* Ba3CaRu2O9 (space group P-3m1), Fe atom occupying a Ru lattice site, 25% Fe: GGA-PBEsol (remark: doubtful: a missing or small moment may come from starting with too little spin, or none) spin polarisation near the Fermi level -2.36 %
* Zr3RuZn2 (space group P-3m1), (10-10) surface plane, 15.9 Å film: vdW-DF-cx (remark: doubtful: it includes the strain energy of another functional's geometry) surface energy 2.20 J/m²
* In8N5P3 (space group Pm), neutral In vacancy (site 2 of 8), 32-atom cell, from the pure elements: r2SCAN meta-GGA (remark: doubtful: a label or description may not fit the structure that was computed) defect formation energy 3.02 eV
* NaIrS2 (space group P-3m1), (11-20) surface plane, 9.1 Å film: HISS (remark: doubtful: it includes the strain energy of another functional's geometry) surface energy 1.36 J/m²
* Ag2CuSnSe4 (space group I-4), Co atom occupying a Cu lattice site, 1 in 4: GGA-PBEsol density of states within about 0.4 eV of the Fermi level 0.466 states/eV per atom, spin polarisation near the Fermi level 1.14 %, net spin moment of the cell 2.617 μB, largest spin moment on one atom 1.801 μB
* AlB2 (space group P6/mmm), Mn atom occupying an Al lattice site, 1 in 24: r2SCAN meta-GGA lattice constant a 2.991 Å, lattice constant c 3.266 Å, mean distance from the doped site to its 12 nearest neighbours 2.393 Å, change in volume per atom -0.203 %
* LaYO3 (space group P3m1), neutral La vacancy, 30-atom cell, from the pure elements: r2SCAN meta-GGA defect formation energy 13.57 eV
* Mn2ReCdGe2 (space group Cccm): r2SCAN meta-GGA bulk modulus 111 GPa
* FrK2F3 (space group P-3m1): r2SCAN meta-GGA energy of formation -2.84 eV per atom
* ordered Hf0.5Zr0.5O2 (space group I41md), neutral interstitial Cu, 24-atom cell: r2SCAN meta-GGA net spin moment of the cell 1 μB, largest spin moment on one atom 0.130 μB
* Hf3Zr2CN4 (space group I4/mmm): HSE06 hybrid DFT (remark: doubtful) density of states within about 0.4 eV of the Fermi level 0.218 states/eV per atom
* Sc3RuGa3Ge2 (space group P31m), neutral Sc interstitial, 54-atom cell: HISS density of states within about 0.4 eV of the Fermi level 0.213 states/eV per atom
* Ba2UCu2Se5 (space group C2/m): HSE06 hybrid DFT (remark: doubtful) computed widest gap near the Fermi level 1.301 eV
* RbTiSe2, thin (001)-oriented layer, about 8 Å thick (on the ordered crystal's own axes), with Te for the outermost Se: HSE06 hybrid DFT computed band gap 1.27 eV
* EuPdGe3 (space group I4mm), (100) surface, 6.6 Å film: HISS (remark: doubtful: it includes the strain energy of another functional's geometry) surface energy 0.81 J/m²
* Sr3Pt4Ga7 (space group P-1), neutral Ga vacancy defect (5-fold site), 28-atom cell: GGA-PBEsol density of states within about 0.4 eV of the Fermi level 0.428 states/eV per atom